Simulation summary

LuCu4Ag (space group #216) by DFT (LDA) => crystallographic density Dx 10.95 g/cm3, electronic DOS g(EF) 0.53 per eV per atom